Calculated properties

Formula & Symmetry & Case & Theory & Remark & Electron affinity [eV] & observed \\
\hline
Y2O3 & - & slab cut parallel to the (0001) plane, thickness ~10 Å, Ga replacing the outermost Y atoms & DFT-PBEsol & - & 2.60 & - \\
BeCd2SSe2 & Imm2 & (010) surface plane, 6.1 Å thick film & DFT-PBEsol & - & 3.91 & - \\
ordered Mg0.5Zn0.5S & R3m & (11-20) surface plane, 5.8 Å thick film & DFT-PBE & - & 3.22 & - \\
ordered Hf0.5Zr0.5O2 & P2_1/c & (001) surface plane, 5.3 Å thick film & DFT (LDA) & - & 3.53 & - \\
Sn4TeS3Se4 & P3m1 & sheet, 2 layers & optB86b-vdW & - & 5.44 & - \\
CdO & P4_2/mnm & (100) surface plane, 12.2 Å thick film & PBE+D3 & - & 5.23 & - \\
Al6SbAs5 & P31m & (10-10) surface plane, 12.2 Å thick film & DFT-PBE & - & 3.69 & - \\
GeSi5 & Imm2 & (010) surface plane, hydrogen-terminated film, 11.6 Å thick & DFT-PBEsol & - & 3.71 & - \\
wurtzite AlN & P63mc & (10-10) surface, 16.2 Å film & RPBE & - & 2.74 & AlN (P63mc): electron affinity 1.9 eV \\
K2NiF4-type Ba2PbO4 & - & (001) surface plane, 20.1 Å thick film & DFT (r2SCAN) & - & 2.70 & - \\
SnCO4 & I-4 & (100) surface plane, 7.3 Å thick film & DFT-PBE & - & 5.56 & - \\
Bi2ScSbSe2Te4 & Pm & 2D slab, 1-layer-thick film & MS2 & doubtful & 4.49 & - \\
ordered Hg0.5Zn0.5Se0.5Te0.5 & P3m1 & (11-20) surface plane, 8.6 Å thick film & HSE03 & - & 4.16 & - \\
MoSSe & - & sheet & DFT-PBEsol & - & 3.99 & - \\
SnHgSe2 & Cm & 2D slab, 4 layers thick & PBE+D3 & - & 4.82 & - \\
ordered GeS0.5Se0.5 & P2_1/m & 2D slab, 3 layers thick & DFT (r2SCAN) & - & 3.56 & - \\
NaAlO2 & Pna21 & (010) surface, 10.6 Å film & SCAN & - & 2.45 & - \\
SnPbSeTe & P4/nmm & (100) surface plane, 6.6 Å thick film & DFT (r2SCAN) & - & 3.96 & - \\
ordered In0.5Ga0.5Sb & P3m1 & (11-20) surface plane, 8.9 Å thick film & DFT (LDA) & - & 4.08 & - \\
GaN & - & slab cut parallel to the (10-10) plane, thickness ~14 Å, Al replacing the outermost Ga atoms & PBE+D3 & - & 3.55 & - \\
α-cristobalite SiO2 & P41212 & (100) surface, 5.0 Å film & DFT-PBE & - & 3.02 & SiO2 (amorphous): electron affinity 0.9 eV (300 K, approximate) \\
2H-WSSe & P63mc & sheet, 2 layers & DFT-PBE & doubtful & 4.73 & - \\
hexagonal ZnSe & - & (10-10) surface plane, 14.0 Å thick film & PBE+D3(BJ) & - & 4.14 & ZnSe (F-43m): electron affinity 4.09 eV (approximate value) \\
SnPbSTe & Cm & (010) surface plane, 4.4 Å thick film & WC & - & 3.48 & - \\